DFT results

r2SCAN gives Ir4Ni2Pd3 [Immm, #71] a V/N of 13.7 Å3/atom.

PET-OMat-S (machine-learned potential) predicts that Ca2SiTe2Se2 [Cmmm, #65] has a V/N of 31.5 Å3/atom.

PET-OMat-S+D3(BJ) (machine-learned potential) predicts that RbTlCdSe2 [C2/m, #12] has a V/N of 32.6 Å3/atom.

HSE06 gives Cs2TaBr4I2 [I4/mmm, #139] a V/N of 40.1 Å3/atom.

PET-OMat-S (machine-learned potential) predicts that NbW2Rh3Al6 [Cmmm] has a V/N of 14.8 Å3/atom.

r2SCAN predicts that Sr4Pd4Au4As4BiSb3 [I4mm] has a V/N of 23.2 Å3/atom.

PBEsol predicts that InGa2AlAs4 [C2, #5] has a V/N of 24.0 Å3/atom.

SG4 predicts that Zn6S5Se [C222] has a V/N of 19.7 Å3/atom.

PBEsol predicts that Pt2AuAg8 [C2/m, #12] has a V/N of 16.3 Å3/atom.

r2SCAN predicts that Cu2AlTeSe2 [Cmc21, #36] has a V/N of 23.0 Å3/atom.

SevenNet-0 (machine-learned potential) gives CdZn2STe2 [P3m1, #156] a V/N of 28.4 Å3/atom.

HSE06 predicts that HfMnO4 [P2/c, #13] (remark: not the ground state) has a V/N of 10.2 Å3/atom.